{"compound": "Ti2TaMoAl12", "space_group": "P4/mmm, No. 123", "method": "DFT (PBE)", "remark": "doubtful: it includes the strain energy of another functional's geometry", "heat of formation [eV atom⁻¹]": -0.36}
{"compound": "Zr4SiC", "space_group": "Imma, No. 74", "method": "DFT (PBE)", "heat of formation [eV atom⁻¹]": -0.44}
{"compound": "ScAlO3", "space_group": "R3, No. 146", "system": "ordered, space group R3, 62% unlike pairs", "method": "DFT (PBE)", "remark": "doubtful: it includes the strain energy of another functional's geometry", "heat of formation [eV atom⁻¹]": -3.19}
{"compound": "Li2AgGe", "space_group": "Fm-3m", "method": "DFT-LDA", "heat of formation [eV atom⁻¹]": -0.30}
{"compound": "PbTaNb2O6", "space_group": "Amm2, No. 38", "method": "MACE-MPA-0 (machine-learned potential)", "heat of formation [eV atom⁻¹]": -2.06}
{"compound": "ordered Ga0.5In0.5SbTe3", "system": "2D sheet", "method": "DFT (PBEsol)", "heat of formation [eV atom⁻¹]": -0.12}
{"compound": "forsterite (Mg2SiO4)", "method": "SevenNet-l3i5 (machine-learned potential)", "heat of formation [eV atom⁻¹]": -2.81, "experiment": "formation enthalpy -2170.4 kJ/mol (olivine, 298.15 K)"}
{"compound": "MgCl2", "system": "sheet", "method": "PET-MAD-S 1.6 (machine-learned potential)", "heat of formation [eV atom⁻¹]": -2.16}
{"compound": "Eu2STe", "space_group": "P4/mmm", "method": "DFT (PBE)", "heat of formation [eV atom⁻¹]": -1.84}
{"compound": "EuFe2Ni3P3", "space_group": "Cmcm", "method": "PBE+U", "heat of formation [eV atom⁻¹]": -0.70}
{"compound": "ordered YSc1.5In0.5N3", "space_group": "C2/m, No. 12", "method": "r2SCAN meta-GGA", "heat of formation [eV atom⁻¹]": -1.69}
{"compound": "B2 ZnAg", "method": "SevenNet-l3i5 (machine-learned potential)", "heat of formation [eV atom⁻¹]": -0.05, "experiment": "formation enthalpy -6.27 kJ/mol (β-brass (B2), 298 K)"}